compound & space group & system & theory & remark & result \\
\hline
diamond-cubic Ge & Fd-3m & vacancy of Ge next to interstitial F, at the measured lattice, charge -2, spin 1/2, about C1 symmetry, nucleus: Ge with 3 Ge at 2.46 to 2.52 Å and 1 F at 2.60 Å, with the most spin & hybrid DFT (HSE06) & probably depends on the cell's size; sensitive to the k-mesh; the isotropic part lacks core polarization & ⁷³Ge A-tensor principal component with the smallest absolute value -224 MHz; ⁷³Ge principal hyperfine coupling constant of intermediate magnitude -225 MHz; principal ⁷³Ge HFCC of greatest magnitude -253 MHz \\
OH-terminated α-quartz SiO$_{2}$(0001) with 9.7 OH nm⁻² as geminal silanols & - & surface Si atom (bonded to 3 O, and to O of the adsorbate; 1.0 Å below the adsorbate-free surface's top heavy atom) beside reacted HCHO (turned into CH3O2 (with OH from the slab, on Si)), coverage 0.70 per nm² & PBEsol ΔSCF on r²SCAN+rVV10 geometries & its lab check passed, but had no case like this; other products may be lower & Si 2p3/2 XPS peak position on a binding-energy scale zeroed at the adsorbate-free surface's vacuum level and calibrated with one measured line 108.41 eV; silicon 2p3/2 core-electron binding energy shift (ΔCEBE) from the same level in the substrate -0.03 eV \\
dissociation of adsorbed C$_{2}$H$_{4}$ into 2 adsorbed CH$_{2}$ on Rh(111) & - & - & harmonic transition-state theory on optB88-vdW//rev-vdW-DF2 & the same calculation in rev-vdW-DF2 missed its lab check on barriers & log10 of the forward rate coefficient in s⁻¹ at 200 °C -0.6; log10 of the forward rate coefficient in s⁻¹ at 300 °C 1.7; log10 of the forward rate coefficient in s⁻¹ at 400 °C 3.4; log10 k$_{b}$ (s⁻¹ per site, unit coverages) at 300 °C 4.2; log10 of the reaction probability per incident gas molecule at 300 °C -3.9 \\
[Ga(C$_{6}$H$_{5}$O)(H$_{2}$O)$_{5}$]2+ cation in aqueous media & - & octahedral, singlet, ligand bound by 1 phenolic O; ligand, in any protonation state: phenolate & ωB97M-V/SMD//B3LYP-D4 with no outer waters & - & highest occupied MO energy -8.592 eV; ε$_{LUMO}$ (orbital may be diffuse) 0.240 eV; solvation energy from a continuum solvent model -987.0 kJ mol⁻¹; dipole moment in the center-of-mass frame 20.17 D \\